Simulation summary

H2S adsorbed on hydroxylated monoclinic HfO2(001), with 7.6 bridging OH per nm², coverage 0.95 per nm², intact | HSE06-D3//r2SCAN+rVV10 (remark: not checked against measurements) | binding energy to the surface (negative if bound) -0.69 eV
surface-bound SiCl₃I on IrSi (011) in the b < a < c axis setting, Si-terminated | r2SCAN+rVV10//rev-vdW-DF2 (remark: the same calculation in rev-vdW-DF2 missed its lab check) | ΔE_ads (negative for stable adsorption) -0.69 eV | formation energy (gas-phase reference states: HCl, SiH₄, HI, H₂) -3.83 eV
freestanding WSe₂ monolayer with adsorbed MoF₆, molecular adsorbate, areal density 0.66 nm⁻² | RPBE-D3//r2SCAN+rVV10 (remark: not checked against measurements; the gap nearly closes, so it's sensitive to the cell and method) | binding energy to the surface (negative if bound) -0.51 eV
AlCl₃ on bare h-La₂O₃(0001), molecular adsorbate, areal density 0.83 nm⁻² | HSE06-D3//r2SCAN+rVV10 (remark: not checked against measurements; counts from the monomer, though the vapour can be largely dimers) | binding energy to the surface (negative if bound) -3.94 eV
Ru(acac)3 adsorbed on W(110), with half a layer of O in threefold hollows (2×1), coverage 0.59 per nm², intact | r2SCAN+rVV10 (remark: not checked against measurements; partly dissociated, with a bond stretched by over 18%) | binding energy to the surface (negative if bound) -2.39 eV
PH₃/β-Si₃N₄(0001) with 6.0 F nm⁻² and 6.0 NH nm⁻², molecular adsorbate, areal density 0.67 nm⁻² | rev-vdW-DF2//r2SCAN+rVV10 (remark: not checked against measurements) | binding energy to the surface (negative if bound) -0.28 eV
iPrOH adsorbed on Ru(0001), with a quarter layer of O in hcp hollows (2×2), molecular adsorbate, areal density 0.99 nm⁻² | vdW-DF2 (remark: not checked against measurements) | binding energy to the surface (negative if bound) -0.95 eV
CoCp(CO)2 adsorbed on amorphous SiO2 with 4.1 Si-CH3 per nm², molecular adsorbate, areal density 0.69 nm⁻² | rev-vdW-DF2//r2SCAN+rVV10 (remark: not checked against measurements; one small patch, and a learned potential made the glass) | binding energy to the surface (negative if bound) -0.55 eV
AlMe3 adsorbed on bare bixbyite In2O3(111), molecular adsorbate, areal density 0.56 nm⁻² | r2SCAN+rVV10 (remark: not checked against measurements; counts from the monomer, though the vapour can be largely dimers; at best metastable, as a reacted form is lower in r2SCAN+rVV10) | binding energy to the surface (negative if bound) -2.45 eV
atomic Br adsorbed on Mo(110) precovered with 10.7 O per nm², 1.12 nm² cell | r2SCAN+rVV10//rev-vdW-DF2 (remark: the same calculation in rev-vdW-DF2 missed its lab check on clean surfaces; the layer has a lower arrangement that the search missed) | ΔE_ads (negative for stable adsorption) -3.76 eV | change in adsorption energy relative to the clean surface (positive = weaker binding) 0.48 eV
SO₂ on clean Cu(111), molecular adsorbate, areal density 1.14 nm⁻² | vdW-DF2 (remark: the same calculation in r2SCAN+rVV10 missed its lab check) | binding energy to the surface (negative if bound) -0.51 eV
SiH4 adsorbed on GaN(10-10), with one NH2 on each top Ga and one H on each top N, coverage 1.01 per nm², intact | rev-vdW-DF2//r2SCAN+rVV10 (remark: not checked against measurements) | binding energy to the surface (negative if bound) -0.22 eV
CF₄ on H-terminated Si₀.₅Ge₀.₅(100)-(2×1), with one H per dimer atom, molecular adsorbate, areal density 0.82 nm⁻² | ωB97M-V//r2SCAN+rVV10 (remark: not checked against measurements; one random arrangement of the alloy) | binding energy to the surface (negative if bound) -0.21 eV
Cl₂ on NH₂/H-terminated Si(100)-(2×1), one of each per dimer, with the NH₂ groups all on one side of the dimer row, molecular adsorbate, areal density 0.85 nm⁻² | RPBE-D3//r2SCAN+rVV10 (remark: not checked against measurements; at best metastable, as a reacted form is lower in r2SCAN+rVV10) | binding energy to the surface (negative if bound) -0.63 eV
freestanding WS₂ monolayer with adsorbed PH₃, molecular adsorbate, areal density 0.72 nm⁻² | ωB97M-V//r2SCAN+rVV10 (remark: not checked against measurements) | binding energy to the surface (negative if bound) -0.22 eV
atomic N adsorbed on a free monolayer of h-BN, 0.74 adsorbates per nm² | r2SCAN+rVV10 (remark: not checked against measurements) | binding energy to the surface (negative if bound) -0.22 eV | E_ads (vs. ½ N₂) 4.57 eV
hexafluoroacetylacetone (enol) adsorbed on amorphous InGaZnO4 with 6.9 OH per nm², molecular adsorbate, areal density 0.86 nm⁻² | HSE06-D3//r2SCAN+rVV10 (remark: not checked against measurements; one small patch, and a learned potential made the glass; the surface is metastable, as it has a lower form; at best metastable, as a reacted form is lower in r2SCAN+rVV10; a bond of the surface opens) | binding energy to the surface (negative if bound) -1.24 eV
MoCl₃ on Mo/N-terminated β-Mo₂N(001) | rev-vdW-DF2 (remark: this method missed its lab check; some starts fell apart, so it may be short-lived) | ΔE_ads (negative for stable adsorption) -5.31 eV | energy of formation from Mo(s), HCl(g) and H₂(g) -4.22 eV
Mo(C₆H₆)₂* on Si-terminated tetragonal MoSi₂(112) precovered with 15.7 Si*/nm², simulation cell of 1.65 nm² in the surface plane | r2SCAN+rVV10//rev-vdW-DF2 (remark: the same calculation in rev-vdW-DF2 missed its lab check on clean surfaces; the search may have missed a lower arrangement of the layer; the layer is metastable) | ΔE_ads (negative for stable adsorption) -1.21 eV | change in adsorption energy relative to the clean surface (positive = weaker binding) -0.07 eV
EtCOOH adsorbed on hydroxylated anatase TiO2(001), with 4.7 terminal OH per nm², molecular adsorbate, areal density 0.78 nm⁻² | ωB97M-V//r2SCAN+rVV10 (remark: not checked against measurements; the real surface's reconstruction is left out) | binding energy to the surface (negative if bound) -0.89 eV
SiH₃(NiPr₂) adsorbate on the unpassivated Ta-terminated θ-TaN(0001) surface, molecular adsorbate, areal density 1.12 nm⁻² | rev-vdW-DF2 (remark: the same calculation in r2SCAN+rVV10 missed its lab check; the surface is metastable, as it has a lower form; at best metastable, as a reacted form is lower in r2SCAN+rVV10) | binding energy to the surface (negative if bound) -3.22 eV
Ni(tmeda)Cl2 adsorbed on Ni/Si-terminated NiSi(111) precovered with 2.6 Si per nm², 1.54 nm² cell, tmeda: tetramethylethylenediamine | rev-vdW-DF2 (remark: this method missed its lab check on clean surfaces; an adsorbed state may be short-lived) | ΔE_ads (negative for stable adsorption) -1.90 eV
Ru(EtCp)2 adsorbed on fluorinated wurtzite ZnO(10-10), with 11.9 F per nm², molecular adsorbate, areal density 0.50 nm⁻² | ωB97M-V//r2SCAN+rVV10 (remark: not checked against measurements; the surface is metastable, as it has a lower form; a bond of the surface opens) | binding energy to the surface (negative if bound) -1.59 eV
atomic Br/Co(0001), clean surface, 1.19 adsorbates per nm² | RPBE (remark: the same calculation in r2SCAN+rVV10 missed its lab check) | binding energy to the surface (negative if bound) -2.90 eV | E_ads (vs. ½ Br₂) -1.78 eV